Computed values

r2SCAN meta-GGA run on gallium mononitride, Moᵢ diffusion, path: the lowest for long-range travel within one plane, charge +2 (remark: not checked against measurements) finished: migration barrier = 1.36 eV